Computed values

[transition-state theory on HSE06-D3(BJ)//r2SCAN+rVV10] Si(100)-(2×1), with one NH2 and one H on each dimer, and every NH2 on the same side of the row, etch step (*Si)2(*SiH)Si(NH2) + HF(g) + H2O(g) → (*Si)(*SiH)SiF(NH2) + *SiH + H2O(g) (HF breaking the Si-Si back bond, with H2O as the proton's relay), 1.18 nm² cell (remark: r2SCAN+rVV10 missed its lab check on barriers): log10 of the rate constant of crossing the barrier in s⁻¹ (from the adsorbed state, 25 °C) = -22.7, log10 of the rate constant of crossing the barrier in s⁻¹ (from the adsorbed state, 250 °C) = -7.8, log10 of the rate constant of crossing the barrier in s⁻¹ (from the adsorbed state, 600 °C) = 0.2
[transition-state theory on RPBE//r2SCAN+rVV10] α-cristobalite SiO2(101) with 4.9 single silanols per nm², reaction O-Hf(OMe)3* → O-HfH(OMe)2* + H2C=O (β-hydride elimination; following O-H* + Hf(OMe)4 → O-Hf(OMe)3* + MeOH; the grafted Hf is bonded to one O and one OH of the surface), 1.63 nm² cell (remark: not checked against measurements; the products lie above the transition state; the saddle may be that of another motion): log10 of the rate constant of crossing the barrier in s⁻¹ (100 °C) = -19.8, log10 of the rate constant of crossing the barrier in s⁻¹ (200 °C) = -12.9, log10 of the rate constant of crossing the barrier in s⁻¹ (300 °C) = -8.4, log10 of the rate constant of crossing the barrier in s⁻¹ (400 °C) = -5.2